Calculated properties

Compound & Space group & Method & Result \\
\hline
monoclinic Al₂₄CrO₄₈Y₇ & C2 & HSEsol & density 4.19 g/cm³; energy above competing phases 71 meV/atom \\
monoclinic Ir₇Ru₃ & C2/m & r²SCAN & density 19.59 g/cm³; energy above competing phases 2 meV/atom; cohesive energy 6.89 eV/atom; states at Fermi level 0.83 per eV per atom \\
trigonal LiScTe₂ & P3̄m1 & r²SCAN & density 4.90 g/cm³; energy above competing phases -45 meV/atom; cohesive energy 3.93 eV/atom \\
rhombohedral Al₂CuPr & R3̄m & r²SCAN & density 5.61 g/cm³; energy above competing phases 26 meV/atom; states at Fermi level 0.51 per eV per atom \\
LiCaP & Pnma & optB86b-vdW & density 2.31 g/cm³; energy above competing phases -91 meV/atom \\
Sc3Bi2Te & C2/m & r2SCAN+rVV10 & density 7.16 g/cm³; energy above competing phases 18 meV/atom; cohesive energy 4.37 eV/atom; states at Fermi level 0.39 per eV per atom \\
La2NiPtO6 & P21/c & r²SCAN & density 8.38 g/cm³; energy above competing phases -18 meV/atom; cohesive energy 5.91 eV/atom \\
Pd4CuGa & Cmmm & r²SCAN & density 10.97 g/cm³; energy above competing phases -10 meV/atom; cohesive energy 4.25 eV/atom; states at Fermi level 0.33 per eV per atom \\
monoclinic AgBa₃Cu & P2₁/m & r2SCAN+rVV10 & density 4.55 g/cm³; energy above competing phases 52 meV/atom; cohesive energy 2.84 eV/atom; states at Fermi level 0.69 per eV per atom \\
orthorhombic Sb₂SeY₃ & Immm & r2SCAN+rVV10 & density 5.91 g/cm³; energy above competing phases -2 meV/atom; cohesive energy 5.19 eV/atom; states at Fermi level 0.28 per eV per atom \\
trirutile Cr₂O₆Te & - & r2SCAN+U & density 5.79 g/cm³; energy above competing phases -124 meV/atom \\
orthorhombic In₃PTe₃ & Pmn2₁ & r2SCAN+rVV10 & density 5.51 g/cm³; energy above competing phases 16 meV/atom; cohesive energy 3.10 eV/atom \\
spinel disodium tungstate & - & r²SCAN & density 5.20 g/cm³; energy above competing phases -78 meV/atom; cohesive energy 5.41 eV/atom \\
rhombohedral AlAsCdSe & R3m & r²SCAN & density 4.79 g/cm³; energy above competing phases 15 meV/atom; cohesive energy 3.20 eV/atom \\
tetragonal K₂MgSnTe₄ & I4̄2m & r2SCAN+rVV10 & density 4.50 g/cm³; energy above competing phases -26 meV/atom; cohesive energy 3.06 eV/atom \\
MgGeTeO6 & P321 & r²SCAN & density 5.65 g/cm³; cohesive energy 4.56 eV/atom \\